Calculated properties

| compound | system | functional | remark | total electron-impact ionization cross section at 8 eV [Å²] | total electron-impact ionization cross section at 10 eV [Å²] | total electron-impact ionization cross section at 12 eV [Å²] | total electron-impact ionization cross section at 15 eV [Å²] | total electron-impact ionization cross section at 20 eV [Å²] | total electron-impact ionization cross section at 30 eV [Å²] |
|---|---|---|---|---|---|---|---|---|---|
| gaseous Mo(EtCp)(CO)2(NO) | name: dicarbonyl(ethylcyclopentadienyl)(nitrosyl)molybdenum | binary-encounter-Bethe (BEB) theory on G0W0 levels//ωB97X-D3(BJ) | not checked against measurements | 0.0641 | 1.09 | 2.60 | 5.30 | 11.9 | 21.8 |